| compound | space group | case | theory | remark | formation energy [eV] |
|---|---|---|---|---|---|
| ordered Mg0.5Cd0.5Se0.25Te0.75 | R3m | neutral Se self-interstitial (Se(i)), 32-atom host supercell, chemical potentials taken from the elemental phases | GGA-PBEsol | - | 1.0 |
| Zr2ZnN | P63/mmc | neutral vacancy on the N sublattice (V(N)), 32-atom host supercell, chemical potentials taken from the elemental phases | PET-MAD-S 1.6 (machine-learned potential) | - | 4.4 |
| BaVSnF6 | P1 | neutral Sn self-interstitial (Sn(i)), 27-atom host supercell, chemical potentials taken from the elemental phases | HSE | doubtful: it includes the strain energy of another functional's geometry | 4.3 |
| Co8Ge | I4/mmm | neutral vacancy on the Co sublattice (V(Co)) (next to 10 Co and 2 Ge), 27-atom simulation cell, Co-rich chemical potentials | r2SCAN+rVV10 | doubtful: it includes the strain energy of another functional's geometry | 1.4 |
| AlB2-type UB2 | - | neutral vacancy on the B sublattice (V(B)), 36-atom simulation cell, U-rich chemical potentials | HSE | doubtful: it includes the strain energy of another functional's geometry | 2.8 |
| NbRhCo2 | P4/mmm | neutral Nb-on-Rh antisite, 32-atom cell, from the pure elements | r2SCAN+SOC | - | 1.5 |
| CaPdO3 | P6322 | neutral Ca self-interstitial (Ca(i)), 30-atom host supercell, chemical potentials taken from the elemental phases | MACE-MPA-0 (machine-learned potential) | - | -4.5 |
| ordered Mg0.5Cd0.5Se | Pmc21 | neutral vacancy on the Se sublattice (V(Se)) (site 1 of 2), 32-atom host supercell, chemical potentials taken from the elemental phases | vdW-DF2 | doubtful: it includes the strain energy of another functional's geometry | 2.1 |
| Yb2RuH6 | Fm-3m | neutral He interstitial, 36-atom cell, from the pure elements | SCAN+rVV10 | doubtful: it includes the strain energy of another functional's geometry | 1.0 |
| La6PtSe5 | C2/m | neutral Se vacancy (site 3 of 3), 36-atom cell, from the pure elements | GGA-PBEsol | - | 4.8 |
| CaMg6Cu6 | P6/mmm | neutral Ca-on-Mg antisite (Ca(Mg)) (14-fold site), 39-atom host supercell, chemical potentials taken from the elemental phases | LDA | doubtful: it includes the strain energy of another functional's geometry | 0.0 |
| Mo3Pd13 | Amm2 | neutral Pd-on-Mo antisite (next to 1 Mo and 11 Pd), 32-atom cell, Mo-rich | PET-OMAD-S (machine-learned potential) | - | 0.0 |
| SrZn4Ge3 | P4/mmm | neutral Ge vacancy (5-fold site), 32-atom cell, from the pure elements | r2SCAN+SOC | doubtful: it includes the strain energy of another functional's geometry | 1.1 |
| CdZnGeO4 | Cm | neutral vacancy on the Ge sublattice (V(Ge)) (6-fold site), 28-atom host supercell, chemical potentials taken from the elemental phases | HSE | doubtful: it includes the strain energy of another functional's geometry | 11.2 |
| MnS2 | Pm | neutral H interstitial, 24-atom cell, Mn-rich | MACE-MPA-0 (machine-learned potential) | doubtful: it includes the strain energy of another functional's geometry | -0.2 |
| ordered YZn2Ga0.5Al1.5 | P-4m2 | neutral Y self-interstitial (Y(i)), 30-atom host supercell, chemical potentials taken from the elemental phases | GGA-PBEsol | - | 3.6 |
| ordered Hf4.5Ti0.5In | P4/mmm | neutral H in an interstitial position (H(i)), 24-atom host supercell, chemical potentials taken from the elemental phases | HSE | doubtful: it includes the strain energy of another functional's geometry | -0.7 |
| BaZnGa | Pnma | neutral Zn self-interstitial (Zn(i)), 24-atom host supercell, chemical potentials taken from the elemental phases | GGA-PBEsol | - | 1.2 |
| Zn3Ga2Ge3N8 | P-4 | neutral vacancy on the Ga sublattice (V(Ga)) (site 2 of 2), 32-atom host supercell, chemical potentials taken from the elemental phases | LDA | doubtful: it includes the strain energy of another functional's geometry | 7.2 |
| Ba8RhAu4 | R-3m | neutral vacancy on the Ba sublattice (V(Ba)) (3-fold site), 26-atom host supercell, chemical potentials taken from the elemental phases | HSE | doubtful: it includes the strain energy of another functional's geometry | 1.3 |
| K3TiTa2O9 | P-3m1 | neutral vacancy on the Ta sublattice (V(Ta)), 30-atom host supercell, chemical potentials taken from the elemental phases | r2SCAN-L | doubtful: it includes the strain energy of another functional's geometry | 18.2 |
| Ta2PdSe6 | C2/m | neutral vacancy on the Se sublattice (V(Se)) (site 2 of 3), 27-atom host supercell, chemical potentials taken from the elemental phases | r2SCAN+SOC | doubtful: it includes the strain energy of another functional's geometry | 2.2 |
| K2ScTlI6 | R3 | neutral vacancy on the I sublattice (V(I)) (site 2 of 2), 30-atom host supercell, chemical potentials taken from the elemental phases | LDA | doubtful: it includes the strain energy of another functional's geometry | 2.9 |
| In3Ga3P4As2 | Pmm2 | neutral P-on-As antisite (next to 4 In), 24-atom cell, from the pure elements | HSE | doubtful: it includes the strain energy of another functional's geometry | -0.1 |